Formula	Space group	Case	Functional	Remark	Result
Ru3NbSi2	#123	Ta_Nb center, 1 out of 4	SOGGA	doubtful: it includes the strain energy of another functional's geometry	substitution energy E_sub -0.1 eV
FeRu4CoAl6	Amm2	-	DFT-r2SCAN	not the ground state	atomic volume 13 Å³/atom
SnHf2S3Se3	#156	Se_S^{0} center (site 1 of 3), vs. pure elements, 63 atoms/cell	SCAN+rVV10	doubtful: it includes the strain energy of another functional's geometry	formation energy 0.5 eV
Co5W	#189	Ta_W center, 1 out of 6	PBEsol+DMFT	-	maximum dynamically screened moment of a d shell in the paramagnetic state 0.362 Bohr magnetons; maximum short-time (τ = 0) d-shell moment 1.502 Bohr magnetons
Ir4Zn5	I4/mmm	(110) surface, 22.5 Å film	r2SCAN+SOC	-	E_vac − EF 5.1 eV
ordered Ta0.2Nb0.8	#87	-	DFT-PBEsol	-	average DOS within approximately ±0.2 eV of the Fermi level 1.438 states/eV per atom; G_VRH 40.12 GPa; aggregate Young's modulus Y (VRH) 112.3 GPa; C11 250.6 GPa; C12 166.5 GPa; C13 144.8 GPa
Ni3Mn	#139	(100) facet, thickness t = 5.3 Å	DFT-PBEsol	-	average nearest-neighbor distance 2.430 Å; separation of the film's two opposite outermost atomic planes 3.617 Å; separation of the closest pair of atoms 2.403 Å
Al3In4P4As3	#1	P_In^{0} center (site 4 of 4), vs. pure elements, 28 atoms/cell	rev-vdW-DF2	doubtful: it includes the strain energy of another functional's geometry	formation energy 2.1 eV
RuRh	P-3m1	-	AM05	-	average DOS within approximately ±0.4 eV of the Fermi level 1.149 states/eV per atom
Li2NbF6	P-31m	(10-11) surface, 12.5 Å film	DFT-HSE06	-	E_vac − EF 4.3 eV
Al5AuPtSr	#44	(100) facet, thickness t = 4.1 Å	DFT-r2SCAN	-	average nearest-neighbor distance 2.568 Å; separation of the film's two opposite outermost atomic planes 2.454 Å; separation of the closest pair of atoms 2.423 Å
CoCu2Ba2O2S2	#139	V_Co^{0} center, simulation box of 36 atoms	PBEsol+DMFT	-	maximum dynamically screened moment of a d shell in the paramagnetic state 2.546 Bohr magnetons; maximum short-time (τ = 0) d-shell moment 2.637 Bohr magnetons
VZr2S4Te2	-	Bi_Te center (next to 2 V and 1 Zr) in a sheet, 1 out of 6	DFT-r2SCAN	doubtful	E_vac − EF 5.6 eV
GaLa4Sb	#15	(100) facet, thickness t = 8.2 Å	DFT-r2SCAN	-	E_surf 1.0 J m⁻²
Ta2WMo8	C2/m	(001) surface, 20.5 Å film	SG4	-	average DOS within approximately ±0.2 eV of the Fermi level 0.691 states/eV per atom
Hf2BiNaO6	#12	V_O^{0} center (3-fold site), simulation box of 30 atoms	DFT-r2SCAN	-	computed largest gap near EF 1.893 eV; computed highest occupied to lowest unoccupied eigenvalue gap 1.893 eV
Sr3ScIn12	P4/mmm	-	DFT-r2SCAN	-	average DOS within approximately ±0.4 eV of the Fermi level 0.464 states/eV per atom
BaSi2	#191	Zn_i^{0} center, simulation box of 36 atoms	DFT-PBEsol	-	average DOS within approximately ±0.4 eV of the Fermi level 0.502 states/eV per atom
HfAsP	#129	-	SevenNet-l3i5 (machine-learned potential)	-	atomic volume 17 Å³/atom
PtTa8	#139	H_i^{0} center, simulation box of 27 atoms	DFT-HSE06	-	average DOS within approximately ±0.4 eV of the Fermi level 0.586 states/eV per atom
Hf3S4Se2	-	vanadium-for-Hf substitution in a sheet, 1 out of 12	DFT-HSE06	-	substitution energy E_sub 2.5 eV
Pb3GeTe12	#139	-	SG4	doubtful: the cell and its end members may not have kept one structure	formation energy referenced to the P4/mmm phases of PbTe3 and GeTe3 -0.442 meV/atom
CoTa2	#140	Pb_Ta center, dopant: Pb, 6.25%	vdW-DF3-opt2	-	average DOS within approximately ±0.4 eV of the Fermi level 0.951 states/eV per atom
TiSiC2	#156	(11-20) facet, thickness t = 8.1 Å	MACE-MPA-0+D3(BJ) (machine-learned potential)	-	E_surf 2.4 J m⁻²
MnPdCo3Ni3	Pm	-	PET-OMat-S (machine-learned potential)	-	enthalpy of formation 0.0 eV atom⁻¹
Y6C2PS3	#12	(010) facet, thickness t = 11.3 Å	DFT-HSE06	-	E_vac − EF 2.2 eV
KOsOCl4	-	Ca substituting for K in a sheet, 1 in 4	DFT-r2SCAN	doubtful	net spin magnetisation per cell 1.662 Bohr magnetons
ordered InGaTe1.5S1.5	#8	-	HSE06+D3(BJ)	-	median photon energy hν for optical transitions 5.011 eV
Sn2TiS6	-	two-dimensional (2D) nanosheet	TM	-	E_vac − E_VBM 6.8 eV
Rh5Cu	C2/m	(010) surface, 7.5 Å film	r2SCAN+D3(BJ)-ATM	-	E_vac − EF 5.1 eV
HPbOI	#62	Sb_Pb center, dopant: Sb, 25%	DFT-r2SCAN	-	computed highest occupied to lowest unoccupied eigenvalue gap 0.752 eV
ordered NaIn0.5Ga0.5Se2	#82	-	DFT-r2SCAN	-	enthalpy of formation -1.0 eV atom⁻¹